Computed values

| Compound | Space group | Method | CBM effective mass [mₑ] |
|---|---|---|---|
| cubic HfPdPb | F-43m | LDA | 0.48 |